First-principles data

GGA-PBE gives LuFe4Ga2 [P42/mnm] a formation energy of -0.18 eV atom⁻¹. PBE+D3(BJ) gives BiSbSe3 [R3m] a formation energy of -0.33 eV atom⁻¹. SCAN predicts that trigonal GeBi4Te7 [P-3m1, trigonal] (remark: doubtful: it includes the strain energy of another functional's geometry) has a formation energy of -0.14 eV atom⁻¹. In the lab, it shows a formation enthalpy of -231.7 kJ/mol (298 K, EMF). MACE-MPA-0 (machine-learned potential) gives tetragonal GdAuAl3 [I4mm, tetragonal] a formation energy of -0.60 eV atom⁻¹. GGA-PBE predicts that cubic Laves phase Pt2Y has a formation energy of -1.09 eV atom⁻¹. SevenNet-l3i5 (machine-learned potential) predicts that hexagonal ordered Zn0.25Mg0.75 [P6_3/mmc, hexagonal] has a formation energy of -0.03 eV atom⁻¹. GGA-PBE gives tetragonal Ba2BiNbO6 [P4/mmm, tetragonal] (remark: doubtful: it includes the strain energy of another functional's geometry) a formation energy of -2.31 eV atom⁻¹. DFT-LDA gives monoclinic Ta2Nb2CN3 [Cm, monoclinic] (remark: doubtful: it includes the strain energy of another functional's geometry) a formation energy of -0.81 eV atom⁻¹.